First-principles data

* Ag2SnSe3 (Fdd2), (010) surface, 19.2 Å film: DFT (PBEsol) CBM depth below vacuum 5.06 eV
* InGa5Te3Se3 (Cm), sheet, 1 layer: DFT-LDA (remark: doubtful) CBM depth below vacuum 3.65 eV
* InAl3N2P2 (P3m1), (11-20) surface, 7.0 Å film: hybrid DFT (HSE06) CBM depth below vacuum 3.77 eV
* Pb4S3Se (100) (Pmmn, orthorhombic), film 4.2 angstroms in thickness: WC CBM depth below vacuum 2.93 eV
* PtTeSe4, neutral missing selenium atom (v_Se) (next to 2 Pt and 1 Te) in a sheet, 36 atoms/cell: HSEsol (remark: doubtful) CBM depth below vacuum 4.93 eV
* RaCd2Sb2 (P-3m1), (10-11) surface, 11.1 Å film: hybrid DFT (HSE06) CBM depth below vacuum 2.87 eV
* β-RbSiH3 (110), film 14.0 angstroms in thickness: DFT-LDA CBM depth below vacuum 2.10 eV
* LuAgTe2 (P-3m1), (10-10) surface, 11.1 Å film: HLE17 CBM depth below vacuum 4.75 eV
* InGa4As5 (I-4m2), (100) surface, 4.1 Å film: HISS+SOC CBM depth below vacuum 3.48 eV
* Pb2FeTaO6 (lead iron tantalum oxide) (I4/m, tetragonal), (100) slab, film 11.2 angstroms in thickness: DFT (PBEsol) (remark: not the ground state) CBM depth below vacuum 4.90 eV
* PaCl4 (protactinium chloride), (001)-oriented film, roughly 8 angstroms thick: SCAN+rVV10 CBM depth below vacuum 4.90 eV
* KNaCu2Te2 (P-3m1), (11-20) surface, 11.0 Å film: DFT (PBEsol) CBM depth below vacuum 2.88 eV
* CaPb2Te3 (calcium lead telluride) (Immm, orthorhombic), (010) slab, film 12.8 angstroms in thickness: vdW-DF3-opt1 CBM depth below vacuum 3.38 eV
* PdN2O6, neutral missing oxygen atom (v_O) (site 1 of 3) in a sheet, 36 atoms/cell: vdW-DF3-opt2 (remark: doubtful: it relaxed to a cell whose proportions differ from the given one's by over 8%) CBM depth below vacuum 5.62 eV
* Al2Te5 (C2/m), sheet, 1 layer: vdW-DF3-opt1 CBM depth below vacuum 3.76 eV
* YAlN2 (yttrium aluminum nitride) (Pna21, orthorhombic), (010) slab, film 10.5 angstroms in thickness: optB88-vdW CBM depth below vacuum 1.68 eV
* Bi2Se2Te, S substituting for Se (3-fold site) in a sheet, 12.5% S: hybrid DFT (HSE06) (remark: doubtful) CBM depth below vacuum 4.40 eV
* Cd2HgO3 (cadmium mercury oxide) (Imm2, orthorhombic), (010) slab, film 21.7 angstroms in thickness: HLE17 CBM depth below vacuum 6.46 eV
* CdSnO3 (cadmium tin oxide) (P21/m, monoclinic), (010) slab, film 11.4 angstroms in thickness: DFT (PBEsol) CBM depth below vacuum 5.21 eV
* SnSSe (P2/m, monoclinic), isolated sheet, 2-layer-thick film: DFT (r2SCAN) CBM depth below vacuum 5.20 eV
* NiAsO4 (110) (I41md, tetragonal), film 13.2 angstroms in thickness: hybrid DFT (HSE06) CBM depth below vacuum 7.34 eV
* 4H-AgI, isolated sheet, 2-layer-thick film: HISS CBM depth below vacuum 3.42 eV
* ZrTeS4, neutral zirconium-on-tellurium antisite (Zr_Te) in a sheet, 36 atoms/cell: DFT (PBEsol) CBM depth below vacuum 4.86 eV
* PtTe (platinum telluride), (101)-oriented film, ~14 Å thick, outermost Te replaced by S: HISS CBM depth below vacuum 4.76 eV
* Mg2C3 (Pnnm), (001) surface, 9.3 Å film: DFT (PBEsol) CBM depth below vacuum 2.67 eV
* Ba2SrWO6 (barium strontium tungsten oxide) (C2/m, monoclinic), (010) slab, film 9.0 angstroms in thickness: r²SCAN+D3(BJ)-ATM CBM depth below vacuum 2.52 eV
* PtS2 (platinum sulfide) (R-3m, rhombohedral), isolated sheet, 2-layer-thick film: SCAN CBM depth below vacuum 4.59 eV
* Sr2SnS3 (strontium tin sulfide) (C2/c, monoclinic), (001) slab, film 15.9 angstroms in thickness: hybrid DFT (HSE06) CBM depth below vacuum 1.31 eV
* Hf2SSe3 (P2/m), sheet, 1 layer: HISS+SOC CBM depth below vacuum 4.88 eV
* BeCd2SeTe2 (100) (Imm2, orthorhombic), film 8.4 angstroms in thickness: DFT (PBEsol) CBM depth below vacuum 3.75 eV
* CdCN2 (I-42d), (110) surface, 13.8 Å film: DFT-LDA CBM depth below vacuum 4.20 eV
* BaN6 (barium nitride) (P21/m, monoclinic), (010) slab, film 10.8 angstroms in thickness: DFT-LDA CBM depth below vacuum 1.76 eV